With LAK with a full core hole on r2SCAN geometries, we obtain for an O atom (neighbours Ga at 1.90 Å (which has 4 O), Zn at 1.94 Å (4 O), Ga at 2.06 Å (5 O), In at 2.41 Å (5 O)) in non-crystalline In–Ga–Zn oxide with [In]:[Ga]:[Zn] = 1:1:2 (non-defective cell, melt-quench realization 8, spectrum broadened by 1 eV, photon energies calibrated using the experimental ZnO peak) (remark: not checked against measurements; a learned potential made the glass) an O K-edge σ_abs at peak 1 of 3 of 1.22 Mb, an O K-edge XAS peak cross-section (peak 2 of 3) of 0.83 Mb and a maximum cross-section of the 3rd of 3 peaks in the O K-edge absorption spectrum of 0.34 Mb. With LAK with a full core hole on r2SCAN geometries, we obtain for an O atom (neighbours Ga at 1.88 Å (which has 4 O), Ga at 1.90 Å (5 O), Ga at 1.91 Å (4 O); 2.16 Å from the defect) at an O vacancy (charge +2; the missing O was bonded to 2 Ga and 1 Zn; nearest metals Ga at 2.1 Å, Ga at 2.5 Å, Zn at 2.6 Å, Ga at 2.9 Å and Ga at 3.3 Å) in amorphous Ga-Zn-O with Ga:Zn = 5:1 (broadening width 1 eV, energies corrected to reproduce the experimental peak in ZnO) (remark: not checked against measurements; a learned potential made the glass; includes a lasting rearrangement of the glass) an O K-edge σ_abs at peak 1 of 2 of 1.42 Mb and an O K-edge XAS peak cross-section (peak 2 of 2) of 0.95 Mb. Calculations on the mean spectrum of 8 random O atoms in amorphous In-Ga-O with In:Ga = 2:1 (non-defective cell, melt-quench realization 2, spectrum broadened by 1 eV, photon energies calibrated using the experimental ZnO peak) with r2SCAN with a full core hole (remark: not checked against measurements; a learned potential made the glass) yield an O K-edge σ_abs at peak 1 of 2 of 0.96 Mb and an O K-edge XAS peak cross-section (peak 2 of 2) of 0.75 Mb. Calculations on an O atom (neighbours Ga at 1.93 Å (which has 5 O), Zn at 2.09 Å (4 O), Zn at 2.09 Å (4 O), In at 2.17 Å (6 O)) in reduced-density amorphous InGaZnO4 (ρ = 4.75 g cm⁻³) (non-defective cell, melt-quench realization 7, spectrum broadened by 1 eV, photon energies calibrated using the experimental ZnO peak) with LAK with a full core hole on r2SCAN geometries (remark: not checked against measurements; a learned potential made the glass) yield an O K-edge σ_abs at peak 1 of 3 of 1.09 Mb, an O K-edge XAS peak cross-section (peak 2 of 3) of 0.68 Mb and a maximum cross-section of the 3rd of 3 peaks in the O K-edge absorption spectrum of 0.45 Mb.